Computed values

According to PBE, Mg2CuAuSn2 in P-4m2 (remark: doubtful) has a mixing enthalpy with respect to F-43m MgCuSn and F-43m MgAuSn of -3.251 meV atom⁻¹.